Relaxed structures from a DFT study of the etch step *WCl2 + *Cl → WCl3(g) (the W is an adatom, and takes Cl from the terrace) on W(110) with 0.9 Cl per nm² on its terrace

They can include metastable forms and reference structures, such as a clean host or a free molecule. Learned potentials proposed many of the starting structures, and made any amorphous part.

A slab (3 Cl and 65 W atoms), relaxed in r2SCAN+rVV10 with the first 32 atoms held:
68
Lattice="10.9511 0 0 -3.6504 10.3248 0 0 0 22.5" pbc="T T F"
W 0.913 1.291 6
W 3.65 1.291 6
W 6.388 1.291 6
W 9.126 1.291 6
W 0 3.872 6
W 2.738 3.872 6
W 5.475 3.872 6
W 8.213 3.872 6
W -0.913 6.453 6
W 1.825 6.453 6
W 4.563 6.453 6
W 7.301 6.453 6
W -1.825 9.034 6
W 0.913 9.034 6
W 3.65 9.034 6
W 6.388 9.034 6
W 0 0 8.235
W 2.738 0 8.235
W 5.476 0 8.235
W 8.213 0 8.235
W -0.913 2.581 8.235
W 1.825 2.581 8.235
W 4.563 2.581 8.235
W 7.301 2.581 8.235
W -1.825 5.162 8.235
W 0.913 5.162 8.235
W 3.65 5.162 8.235
W 6.388 5.162 8.235
W -2.738 7.744 8.235
W 0 7.744 8.235
W 2.738 7.744 8.235
W 5.475 7.744 8.235
W 6.404 9.055 10.448
W 0.918 1.287 10.494
W 3.652 1.288 10.491
W 6.387 1.293 10.475
W 9.123 1.296 10.471
W 2.726 3.845 10.454
W -0.001 3.872 10.476
W 5.477 3.878 10.477
W 8.204 3.878 10.479
W 1.831 6.445 10.479
W -0.911 6.451 10.473
W 4.564 6.453 10.477
W 7.296 6.459 10.485
W -1.821 9.021 10.471
W 0.917 9.026 10.48
W 3.657 9.029 10.481
W 8.214 0.017 12.637
W 7.293 2.573 12.631
W 10.038 2.575 12.642
W -1.822 5.16 12.628
W 0.903 5.162 12.635
W -2.715 7.751 12.633
W 0.007 7.755 12.627
W 1.873 10.288 12.626
W 7.291 10.321 12.614
W 1.773 2.616 12.652
W 4.595 2.551 12.65
W 6.406 5.149 12.74
W 3.643 5.158 12.66
W 5.497 7.757 12.67
W -0.9 10.296 12.681
W 2.728 7.744 12.755
Cl 3.083 1.713 14.566
W 4.572 6.453 14.62
Cl 6.377 5.164 15.351
Cl 2.753 7.723 15.358

A slab (3 Cl and 65 W atoms), relaxed in r2SCAN+rVV10 with the first 32 atoms held:
68
Lattice="10.9511 0 0 -3.6504 10.3248 0 0 0 22.5" pbc="T T F"
W 0.913 1.291 6
W 3.65 1.291 6
W 6.388 1.291 6
W 9.126 1.291 6
W 0 3.872 6
W 2.738 3.872 6
W 5.475 3.872 6
W 8.213 3.872 6
W -0.913 6.453 6
W 1.825 6.453 6
W 4.563 6.453 6
W 7.301 6.453 6
W -1.825 9.034 6
W 0.913 9.034 6
W 3.65 9.034 6
W 6.388 9.034 6
W 0 0 8.235
W 2.738 0 8.235
W 5.476 0 8.235
W 8.213 0 8.235
W -0.913 2.581 8.235
W 1.825 2.581 8.235
W 4.563 2.581 8.235
W 7.301 2.581 8.235
W -1.825 5.162 8.235
W 0.913 5.162 8.235
W 3.65 5.162 8.235
W 6.388 5.162 8.235
W -2.738 7.744 8.235
W 0 7.744 8.235
W 2.738 7.744 8.235
W 5.475 7.744 8.235
W 4.577 6.478 10.444
W 0.915 1.286 10.478
W 3.646 1.292 10.498
W 6.393 1.289 10.469
W 9.121 1.285 10.481
W -0.01 3.847 10.453
W 2.712 3.86 10.466
W 5.475 3.868 10.472
W 8.21 3.873 10.47
W -0.909 6.444 10.467
W 1.843 6.465 10.482
W 7.308 6.451 10.472
W -1.816 9.035 10.486
W 0.92 9.029 10.51
W 3.641 9.043 10.491
W 6.394 9.043 10.476
W 4.609 2.59 12.628
W 7.297 2.572 12.636
W 10.028 2.587 12.61
W 3.727 5.146 12.626
W 0.847 5.184 12.649
W 9.099 5.172 12.645
W 5.49 7.741 12.609
W 8.207 7.739 12.636
W -3.649 10.322 12.633
W 4.546 10.311 12.639
W 2.673 0.045 12.656
W 6.432 5.158 12.651
W -0.032 7.722 12.69
W 1.85 10.313 12.686
W 1.841 2.611 12.756
W 2.785 7.681 12.763
W 2.318 5.112 14.633
Cl 0.289 9.478 14.565
Cl 2.062 2.873 15.342
Cl 2.699 7.329 15.361

A slab (3 Cl and 65 W atoms), relaxed in r2SCAN+rVV10 with the first 32 atoms held:
68
Lattice="10.9511 0 0 -3.6504 10.3248 0 0 0 22.5" pbc="T T F"
W 0.913 1.291 6
W 3.65 1.291 6
W 6.388 1.291 6
W 9.126 1.291 6
W 0 3.872 6
W 2.738 3.872 6
W 5.475 3.872 6
W 8.213 3.872 6
W -0.913 6.453 6
W 1.825 6.453 6
W 4.563 6.453 6
W 7.301 6.453 6
W -1.825 9.034 6
W 0.913 9.034 6
W 3.65 9.034 6
W 6.388 9.034 6
W 0 0 8.235
W 2.738 0 8.235
W 5.476 0 8.235
W 8.213 0 8.235
W -0.913 2.581 8.235
W 1.825 2.581 8.235
W 4.563 2.581 8.235
W 7.301 2.581 8.235
W -1.825 5.162 8.235
W 0.913 5.162 8.235
W 3.65 5.162 8.235
W 6.388 5.162 8.235
W -2.738 7.744 8.235
W 0 7.744 8.235
W 2.738 7.744 8.235
W 5.475 7.744 8.235
W -0.013 3.85 10.443
W 3.661 9.056 10.443
W 0.92 1.282 10.48
W 3.652 1.291 10.494
W 6.379 1.299 10.486
W 9.125 1.288 10.475
W 2.733 3.876 10.487
W 5.465 3.889 10.473
W 8.21 3.874 10.481
W -0.909 6.445 10.484
W 1.825 6.454 10.471
W 4.554 6.461 10.485
W 7.298 6.453 10.477
W -1.823 9.026 10.475
W 0.917 9.035 10.498
W 6.391 9.03 10.479
W 0.014 0.004 12.647
W 8.212 0.005 12.618
W 1.774 2.6 12.632
W 7.312 2.587 12.635
W 10.033 2.581 12.621
W 6.384 5.159 12.627
W 9.103 5.165 12.635
W -2.739 7.745 12.628
W 5.492 7.752 12.635
W 2.707 0.01 12.669
W 4.549 2.605 12.664
W 3.663 5.138 12.749
W 0.9 5.152 12.67
W -0.031 7.735 12.732
W 2.749 7.756 12.671
W 1.888 10.308 12.658
Cl 4.223 0.887 14.561
W 1.823 6.465 14.624
Cl -0.009 7.736 15.336
Cl 3.619 5.165 15.359

A molecule (3 Cl and 1 W atoms, net moment 3 μB), relaxed in r2SCAN+rVV10:
4
pbc="F F F"
W 0 0 0
Cl -0.897 -1.934 0.678
Cl 2.166 0.096 -0.552
Cl -1.269 1.838 -0.127

A slab (3 Cl and 65 W atoms), relaxed in r2SCAN+rVV10 with the first 32 atoms held:
68
Lattice="10.9511 0 0 -3.6504 10.3248 0 0 0 22.5" pbc="T T F"
W 0.913 1.291 6
W 3.65 1.291 6
W 6.388 1.291 6
W 9.126 1.291 6
W 0 3.872 6
W 2.738 3.872 6
W 5.475 3.872 6
W 8.213 3.872 6
W -0.913 6.453 6
W 1.825 6.453 6
W 4.563 6.453 6
W 7.301 6.453 6
W -1.825 9.034 6
W 0.913 9.034 6
W 3.65 9.034 6
W 6.388 9.034 6
W 0 0 8.235
W 2.738 0 8.235
W 5.476 0 8.235
W 8.213 0 8.235
W -0.913 2.581 8.235
W 1.825 2.581 8.235
W 4.563 2.581 8.235
W 7.301 2.581 8.235
W -1.825 5.162 8.235
W 0.913 5.162 8.235
W 3.65 5.162 8.235
W 6.388 5.162 8.235
W -2.738 7.744 8.235
W 0 7.744 8.235
W 2.738 7.744 8.235
W 5.475 7.744 8.235
W 0.922 1.28 10.486
W 3.645 1.289 10.481
W 6.378 1.298 10.469
W 9.123 1.292 10.491
W -0.016 3.851 10.465
W 2.721 3.853 10.476
W 5.469 3.876 10.468
W 8.202 3.879 10.469
W 1.833 6.448 10.463
W -0.902 6.452 10.488
W 4.575 6.475 10.476
W 7.3 6.459 10.481
W -1.814 9.026 10.484
W 0.917 9.025 10.488
W 6.401 9.029 10.486
W 3.665 9.056 10.465
W 5.45 0.041 12.639
W 8.21 0.03 12.603
W 7.283 2.594 12.641
W 10.009 2.575 12.603
W 9.079 5.173 12.64
W -2.722 7.746 12.645
W -3.641 10.318 12.636
W -0.909 10.309 12.645
W 1.855 2.567 12.69
W 4.58 2.573 12.65
W 3.69 5.134 12.66
W 6.402 5.149 12.651
W 0.86 5.163 12.659
W 0.046 7.711 12.723
W 5.499 7.721 12.69
W 2.72 7.794 12.659
W 2.413 6.036 14.633
Cl 1.101 3.882 14.83
Cl 4.009 7.99 14.83
Cl 3.192 5.487 16.754

A slab (3 Cl and 65 W atoms), relaxed in r2SCAN+rVV10 with the first 32 atoms held:
68
Lattice="10.9511 0 0 -3.6504 10.3248 0 0 0 22.5" pbc="T T F"
W 0.913 1.291 6
W 3.65 1.291 6
W 6.388 1.291 6
W 9.126 1.291 6
W 0 3.872 6
W 2.738 3.872 6
W 5.475 3.872 6
W 8.213 3.872 6
W -0.913 6.453 6
W 1.825 6.453 6
W 4.563 6.453 6
W 7.301 6.453 6
W -1.825 9.034 6
W 0.913 9.034 6
W 3.65 9.034 6
W 6.388 9.034 6
W 0 0 8.235
W 2.738 0 8.235
W 5.476 0 8.235
W 8.213 0 8.235
W -0.913 2.581 8.235
W 1.825 2.581 8.235
W 4.563 2.581 8.235
W 7.301 2.581 8.235
W -1.825 5.162 8.235
W 0.913 5.162 8.235
W 3.65 5.162 8.235
W 6.388 5.162 8.235
W -2.738 7.744 8.235
W 0 7.744 8.235
W 2.738 7.744 8.235
W 5.475 7.744 8.235
W 0.913 1.29 10.48
W 3.645 1.281 10.47
W 6.386 1.295 10.484
W 9.126 1.307 10.457
W 2.725 3.843 10.453
W -0.01 3.872 10.471
W 5.465 3.867 10.505
W 8.195 3.884 10.496
W 1.821 6.443 10.474
W -0.916 6.452 10.479
W 4.571 6.458 10.487
W 7.294 6.469 10.487
W -1.819 9.03 10.476
W 0.922 9.027 10.481
W 3.661 9.035 10.478
W 6.399 9.06 10.453
W 0.019 0.013 12.607
W 2.741 0.001 12.639
W 8.191 0.032 12.648
W -0.916 2.592 12.63
W 1.836 2.599 12.617
W -1.823 5.17 12.643
W 0.879 5.17 12.646
W -2.714 7.74 12.644
W 0.017 7.751 12.641
W 1.778 10.318 12.607
W 7.366 2.524 12.661
W 4.536 2.587 12.696
W 3.581 5.146 12.651
W 2.74 7.709 12.731
W 5.549 7.779 12.663
W 6.341 5.211 12.814
Cl 6.111 3.26 14.601
W 4.684 6.339 14.594
Cl 4.141 8.764 14.692
Cl 4.95 5.671 16.768

A slab (3 Cl and 65 W atoms), relaxed in r2SCAN+rVV10 with the first 32 atoms held:
68
Lattice="10.9511 0 0 -3.6504 10.3248 0 0 0 22.5" pbc="T T F"
W 0.913 1.291 6
W 3.65 1.291 6
W 6.388 1.291 6
W 9.126 1.291 6
W 0 3.872 6
W 2.738 3.872 6
W 5.475 3.872 6
W 8.213 3.872 6
W -0.913 6.453 6
W 1.825 6.453 6
W 4.563 6.453 6
W 7.301 6.453 6
W -1.825 9.034 6
W 0.913 9.034 6
W 3.65 9.034 6
W 6.388 9.034 6
W 0 0 8.235
W 2.738 0 8.235
W 5.476 0 8.235
W 8.213 0 8.235
W -0.913 2.581 8.235
W 1.825 2.581 8.235
W 4.563 2.581 8.235
W 7.301 2.581 8.235
W -1.825 5.162 8.235
W 0.913 5.162 8.235
W 3.65 5.162 8.235
W 6.388 5.162 8.235
W -2.738 7.744 8.235
W 0 7.744 8.235
W 2.738 7.744 8.235
W 5.475 7.744 8.235
W 0.912 1.286 10.486
W 3.652 1.293 10.472
W 6.38 1.309 10.466
W 9.113 1.286 10.466
W -0.017 3.846 10.469
W 2.718 3.868 10.49
W 5.458 3.881 10.481
W 8.206 3.871 10.48
W -0.91 6.439 10.482
W 1.825 6.454 10.49
W 4.561 6.468 10.483
W 7.303 6.451 10.474
W -1.808 9.027 10.475
W 0.922 9.033 10.487
W 6.399 9.031 10.476
W 3.659 9.06 10.452
W 2.691 0.003 12.629
W 8.231 0.02 12.599
W 4.549 2.593 12.64
W 7.3 2.597 12.632
W 9.988 2.587 12.649
W 6.378 5.166 12.646
W 9.065 5.2 12.646
W 5.508 7.746 12.649
W -2.706 7.755 12.639
W 2.828 7.799 12.648
W 7.303 10.3 12.627
W 5.46 0.041 12.655
W 1.873 2.525 12.673
W 0.882 5.15 12.719
W 3.639 5.202 12.75
W 0.02 7.696 12.736
Cl 0.456 3.253 14.578
W 2.124 6.321 14.603
Cl 1.437 8.736 14.695
Cl 2.702 5.337 16.575
